First-principles data

bare Rh(111), W atom (in C5O5W; bonded to 5 C and O, and to 3 Rh of the surface) of the adsorbed product of the step W(CO)5* → W(CO)4* + CO* (earlier: W(CO)6 dissociates at its bond to CO), coverage 1.01 per nm²
functional: r2SCAN+rVV10
remark: the product may have lower forms
minimum bond distance r_min(W–C): 2.00 Å
length of the longest tungsten–carbon bond: 2.71 Å
length of the W–O bond: 2.32 Å
shortest adsorbate–surface W–Rh distance: 2.61 Å
longest adsorbate–surface W–Rh bond: 2.77 Å
height relative to the topmost heavy atom of the surface before adsorption: 2.2 Å